Compound	Symmetry	Case	Theory	Remark	Result
Ba2AuCu3As4 (barium gold copper arsenide)	P-4m2, No. 115	neutral As vacancy (site 2 of 3), supercell size: 40 atoms	r2SCAN-L	-	N(E) within ~0.4 eV of EF 0.384 states/eV per atom
WP4 (tungsten phosphide)	C2/c, No. 15	As-for-P substitution (next to 2 P and 2 W), 1 out of 24	r2SCAN meta-GGA	-	N(E) within ~0.4 eV of EF 0.124 states/eV per atom
CaB12Sn	Fm-3m	C substituting for B, 1 in 48	r2SCAN+rVV10	-	energy of substitution 0.77 eV
SrCuBiSe3 (strontium copper bismuth selenide)	P-1, No. 2	neutral Bi antisite on the Sr site, 36-atom supercell, referenced to the pure elements	PET-OMAD-S (machine-learned potential)	-	E_f 4.02 eV
Ba3NiO4	R-3c	S substituting for O (next to 6 Ba), 1 in 16	AM05	-	net spin magnetic moment per cell 8 Bohr magnetons; largest on-site spin moment 1.266 Bohr magnetons
intermetallic FePt3	P4/mmm, No. 123	Zn-for-Pt substitution (site 2 of 2), 1 out of 24	r2SCAN meta-GGA	-	N(E) within ~0.4 eV of EF 0.664 states/eV per atom; electron spin polarization in an energy window around EF 0.40 %; net spin magnetic moment per cell 0.112 Bohr magnetons; largest on-site spin moment 3.626 Bohr magnetons
Sr2CuF6 (strontium copper fluoride)	Cmce, No. 64	Au-for-Cu substitution, 1 out of 4	DFT (PBEsol)	doubtful	a-axis length 16.42 Å; unit-cell parameter b 5.739 Å; cell length c 5.735 Å; average distance from the dopant site to its 4 nearest neighbors 2.080 Å; lattice volume change on a per-atom basis 1.846 %
Zr5P2S4	R-3m, No. 166	neutral S vacancy (6-fold site), supercell size: 33 atoms	r2SCAN+D3(BJ)-ATM	-	N(E) within ~0.4 eV of EF 0.437 states/eV per atom
intermetallic CaAu2Zn2Ga2	R-3m, No. 166	Al-for-Zn substitution, 1 out of 8	r2SCAN meta-GGA	-	a-axis length 4.351 Å; cell length c 24.77 Å; average distance from the dopant site to its 11 nearest neighbors 2.894 Å; lattice volume change on a per-atom basis 0.505 %
intermetallic HfMnPd6	P4/mmm, No. 123	-	PBEsol+DMFT	-	largest screened d-shell local moment in the paramagnetic phase 4.142 Bohr magnetons; largest equal-time local magnetic moment of any d shell 4.215 Bohr magnetons
intermetallic TiMn2Ga3	-	(100) thin film, approximately 8 Å in thickness, {110}-oriented in the parent tetragonal frame, tin in place of the outermost gallium	DFT (PBEsol)	-	calculated energy gap 0.00 eV
Y3Sb2Te	P-3m1	-	DFT (PBEsol)	-	calculated energy gap 0.00 eV